Calculated properties

Task: estimate the r²SCAN result for a Fe substitutional in Al (Fm-3m) (remark: it's magnetic in only some functionals).
Answer: ΔV_rel, 216-site supercell -8.2 Å3, nearest defect atom–Al distance 2.76 Å and Fe defect site moment along the supercell's total magnetic moment 2.29 μ_B

Task: estimate the r2SCAN+rVV10 result for a free-standing (101) film of 3 cation layers cut from tetragonal (P42/nmc) HfO2 (indexed on a 3.6 × 3.6 × 5.2 Å cell, bare) (remark: not checked against measurements).
Answer: E_surf (mean of both faces) 1.54 J/m², excess energy over the monoclinic bulk crystal (space group P21/c) 845.3 meV per cation, total energy of the corresponding bulk phase relative to the bulk m-phase (P21/c) 127.8 meV per cation and size of the vacuum-level shift from one face to the other 0.00 eV

Task: estimate the RPBE on r2SCAN geometries result for Nb on Ti's site at the I2 stacking fault on (0001) in Ti (P63/mmc) (remark: not checked against measurements).
Answer: segregation energy at the site closest to the fault plane (negative = bound) -0.179 eV

Task: estimate the harmonic transition-state theory on optB88-vdW//rev-vdW-DF2 result for the reaction Ru(acac)3* → Ru(acac)2* + acac* on Ru(0001) precovered with 0.6 acac per nm² (1.59 nm² cell, acac: acetylacetonate) (remark: the same calculation in rev-vdW-DF2 missed its lab check on clean surfaces' barriers; the barrier may be too high, as the path starts above the reactants' lowest state; any barrier to entering the layer is left out; DFT didn't follow the whole path; may be too fast, as any rise to the separated fragments isn't counted).
Answer: log10 of the reactive sticking coefficient at 300 °C, neglecting site blocking by the layer 0.0

Task: estimate the HSE06 ΔSCF on r2SCAN+rVV10 geometries result for an N atom (bonded to 2 C and Si) of intact adsorbed SiH3(NiPr2) on Si(100)-p(2×2) (clean, buckled dimers) (adsorption density 0.85 nm⁻²) (remark: its lab check passed, but had no case like this; at best metastable, as a reacted form is lower).
Answer: N 1s XPS binding energy referred to the vacuum level of the surface before adsorption and calibrated to a single measured peak 403.75 eV

Q: What does ωB97X-D3(BJ) give for gaseous PdO⁺ (quartet, cation of: palladium monoxide)?
A: The ZPE correction is 0.040 eV and the harmonic frequency is 646 1/cm.

Q: What does r2SCAN-D4/SMD//B3LYP-D4 give for the aqueous cleavage of the Si-N bond of SiH3-NHSiH3 (a cluster model of hydrogen-rich nitride or polysilazane) by acid hydrolysis with H3O⁺ (3 further explicit waters, etchant at 1 mol/L, associative path) (remark: this method missed its lab check; rough, as its top isn't a saddle; ωB97M-V's Si-N barriers are far below those from measured etch rates)?
A: The free energy of activation ΔG_act (25 °C, max. rise from reactants or any prior minimum) is 42.2 kJ/mol and the log10 of the per-bond transition state theory rate in s⁻¹ at 25 °C in 1 M etchant is 5.4.

Task: estimate the harmonic transition-state theory on optB88-vdW//rev-vdW-DF2 result for the reaction RhCl(PF3)2* + H* → Rh(PF3)2* + HCl* on the Rh(111) surface (remark: the same calculation in rev-vdW-DF2 missed its lab check on barriers; probably too high; only an estimate, as no saddle converged).
Answer: log₁₀(k1/s⁻¹), forward step, per site with θ = 1 for each adsorbed reactant, T = 200 °C 0.2, log₁₀(k1/s⁻¹), forward step, per site with θ = 1 for each adsorbed reactant, T = 300 °C 3.0, log₁₀(k1/s⁻¹), forward step, per site with θ = 1 for each adsorbed reactant, T = 400 °C 5.0 and log10(k_rev/s⁻¹) at 300 °C, per site at unit coverages 13.1